Calculated properties

Formula, Symmetry, Case, Theory, Remark, Result
a regular As-As bond near the interface of Al2O3 on As-terminated GaAs(001), -, "1.0 Å into the GaAs from interface 1, the upper As-terminated (001) face of GaAs against Al2O3, total charge 0, reaction: among the atoms of As-As + HF, a step that breaks As-H and forms As-H", RPBE, one path at one site in one model; a more direct path may be much lower; not checked against measurements, forward barrier 1.45 eV; reverse barrier 0.95 eV
single Li atom adsorbed on a suspended 2H-MoTe2 monolayer, -, -, dielectric-dependent range-separated hybrid r2SCAN, the defect holds the carrier little better than the perfect sheet does; a charge is only barely stable; such values missed their lab check, transition level below conduction band (0/-1) 0.10 eV
wurtzite-type Al0.67Sc0.33N(0001) capacitor with Ti-terminated TiN(111) electrodes at zero bias, -, "8 cation planes thick, ordered alloy with zigzag chains of the rarer cation, rock-salt TiN strained to fit the film, single domain, with Al in place of the metal of the electrode's first plane at its top interface, at the bottom electrode", RPBE on r2SCAN+rVV10 geometries, the same calculation in r2SCAN+rVV10 missed its lab check; the electrode is strained by up to 5.6%; an interface reacted; includes any change in the interface's bonding, change in the electron barrier on polarization switching (pointing away from the electrode minus toward it) -0.98 eV
Si0.5Ge0.5(100)(2×1) surface with one hydrogen atom bonded to each end of every dimer, -, "adsorbed product of the step Si-H* + AlMe2(OiPr) → Si-AlMe(OiPr)* + CH4, at a coverage of 0.82/nm²", r2SCAN on r2SCAN+rVV10 geometries, one random arrangement of the alloy; the product may have lower forms, shift of the vacuum level by the adsorbate (relative to the adsorbate-free surface) -0.04 eV
"zinc-blende ZnS(110) at one H2S per top Zn, of which 1/3 have split into SH and H", -, "O atom (bonded to S and Zn of the surface) of reacted O3 (split into HO2 (with H from the slab, on S) and HOS (with SH from the slab, on Zn)), at a coverage of 0.82/nm²", r2SCAN+rVV10, "the surface is metastable, as it has a lower form; other products may be lower", bond length O-S (to the surface) 1.50 Å; bond length O-Zn (to the surface) 2.08 Å; height above the adsorbate-free surface's top heavy atom -0.4 Å
SiH3SiH2SiH2 adsorbed on Si-terminated tetragonal WSi2(112) precovered with 14.5 Si per nm², -, 1.24 nm² cell, RPBE//rev-vdW-DF2, the same calculation in rev-vdW-DF2 missed its lab check on clean surfaces; an adsorbed state may be short-lived; the search may have missed a lower arrangement of the layer, formation energy (against SiH4(g) and H2(g)) -0.11 eV; change in adsorption energy from the clean surface (positive if weaker) 0.12 eV
wurtzite AlN, P63mc, "Na on Al's site, charge +2, spin 1, about C3v symmetry, nucleus: N with 3 Al at 1.91 Å and 1 Na at 2.28 Å, 3.58 Å from the atom with the most spin", HSE06, the ground state is unsure; may be spin-contaminated, isotropic ¹⁴N hyperfine coupling a -9.27 MHz; axial ¹⁴N hyperfine coupling b (A∥ = a + 2b) -17.1 MHz; quadrupole coupling eQVzz/h of ¹⁴N 5.70 MHz; field-gradient asymmetry η 0.00; net spin on the atom (in its Voronoi cell) -0.733 electrons; net s spin on the atom (in its PAW sphere) -0.016 electrons
bare (110)-oriented tantalum surface, -, "ordered monolayer of the carboxylic acid C12H25NO2 (R-COOH → RCOO* + ½ H2, R = 11-aminoundecyl), grafting density 4.35 molecules/nm², 1 per simulation cell", r2SCAN+rVV10 on rev-vdW-DF2 geometries, "this kind of calculation missed its lab check; such changes were mostly too negative; a carboxylate has bent over, and binds through its carbon too", change in work function on coating -2.57 eV
bare (110) surface of RuAl, -, "ordered monolayer of the phosphonic acid C12H27O3P (R-PO(OH)2 → RPO3H* + ½ H2, R = dodecyl), grafting density 3.99 molecules/nm², 1 per simulation cell", BEEF-vdW on rev-vdW-DF2 geometries, not checked against measurements; r2SCAN+rVV10's magnetism here may be an artefact, "reaction energy per molecule (from the uncoated surface and the gas, negative if favourable) -2.37 eV; work function of the uncoated surface 4.91 eV"
Mo3Si, Pm-3n, "Y migration by the vacancy mechanism, on Mo's site, paired with a vacancy of Mo, rich limits set by the pure elements or spontaneous vacancies, ignoring other compounds", PBEsol on r2SCAN geometries, the same calculation in r2SCAN missed its lab check; diffusion in real samples may be far faster, activation energy of diffusion with equilibrium vacancies (Mo-rich) 5.06 eV; activation energy of diffusion with equilibrium vacancies (Si-rich) 4.57 eV
Si32C16O48H32 model of organosilicate glass (SiCOH) in which one bridge in four is CH2, -, "reaction Si-C + CH3OH → Si-OCH3 + H-C of one molecule with one Si-C bond, site selected for a low-lying product state, Si–C distance 1.84 Å, first shell of 3 O and 1 C for the attacked Si, 2 H and 2 Si for the leaving C, Si–C–neighbor angles 106°, 111°, 117°", PBE0-D3(BJ) on r2SCAN+rVV10 geometries, "barely checked against measurements; the glass is a bond-switching model; probably about 0.2 eV too low, to judge by coupled cluster on molecules", transition-state energy (relative to the free gas and the empty glass) 1.70 eV; activation barrier (from the molecule's lowest state beside the bond) 2.37 eV
a-GaZnO (Ga:Zn = 2:1), -, "O atom (of a hydroxyl; neighbours Ga at 2.03 Å (which has 5 O), Ga at 2.04 Å (5 O), Zn at 2.11 Å (4 O); H at 0.975 Å; 0.97 Å from the defect) at an O vacancy holding two H (charge +2; as one H on metal and a hydroxyl; the missing O was bonded to 2 Ga and 1 Zn; nearest metals Zn at 1.7 Å, Ga at 1.8 Å, Ga at 3.1 Å, Ga at 3.3 Å and Ga at 3.3 Å)", r²SCAN, "not checked against measurements; a learned potential made the glass; includes a lasting rearrangement of the glass; without the cell's charged background, about 0.2 eV higher per unit of positive charge; with the core hole its sign may differ", initial-state O 1s binding-energy shift (relative to its element's mean in the defect-free film) 1.75 eV; initial-state O 1s binding-energy shift (relative to the same atom without the defect) 1.83 eV
Ruddlesden-Popper Sr4Ti3O10 with 2 Hf for Ti in 2 formula units, -, "lowest arrangement found, stress-free, space group P21/c, the ideal Ruddlesden-Popper cell's axes a ≤ b, single domain at 0 K and fixed strain", r2SCAN+rVV10 with PBEsol's Born charges and ε∞, this method missed its lab check; the Ruddlesden-Popper cell can't hold tilts that may lower it; its symmetry isn't settled, permittivity between fields of ±1 MV/cm (along b) 137; polarization induced by 1 MV/cm (along b) 12.05 μC/cm²; energy density stored at 1 MV/cm (along b) 3.81 J/cm³
near-interface O vacancy in Al2O3/Al0.25Ga0.75N(0001), -, "0.8 Å into the amorphous Al2O3 from interface 1, the Ga face, (0001), of Al0.25Ga0.75N against Al2O3, at a site bonded to 2 Al + 1 Ga, Fermi level at the VBM of Al0.25Ga0.75N, against O2 molecules", r²SCAN, one site in one model; a lower structure may be missing; not checked against measurements, formation energy (charge +2) 2.31 eV
gaseous La(vinyl)3, -, name: trivinyllanthanum, binary-encounter-Bethe (BEB) theory on G0W0 levels//ωB97X-D3(BJ), not checked against measurements, "electron-impact ionization rate coefficient (Maxwellian electrons, kT = 2 eV) 1.2e-15 m³/s; electron-impact ionization rate coefficient (Maxwellian electrons, kT = 3 eV) 7.9e-15 m³/s; electron-impact ionization rate coefficient (Maxwellian electrons, kT = 5 eV) 4.2e-14 m³/s; electron-impact ionization rate coefficient (Maxwellian electrons, kT = 10 eV) 1.8e-13 m³/s"
AlSb, F-43m, Cd on Al's site, r2SCAN+rVV10, this charge state isn't settled, "distance from the Cd atom to its nearest neighbour, Sb (charge 0) 2.67 Å; displacement of the Cd atom from the lattice site (charge 0) 0.25 Å"